| compound | symmetry | functional | formation energy [eV per atom] |
|---|---|---|---|
| Sr2GaCrO5 | Ima2, No. 46 | r²SCAN+U | -2.72 |